DFT results

formula & system & theory & remark & nuclear quadrupole coupling constant C_Q of ¹⁷O [MHz] \\
\hline
amorphous InGaZnO$_{4}$ (a-InGaZnO$_{4}$) & O atom (bonded to 4 Zn; 2.61 Å from the defect) at interstitial H (charge -1; as H on metal; nearest metals Zn at 1.7 Å, Ga at 1.8 Å, Zn at 2.7 Å, Ga at 2.9 Å and Zn at 3.0 Å) & LAK on r²SCAN geometries & such values missed their lab check; a learned potential made the glass; usually not the lowest form at this charge & 2.05 \\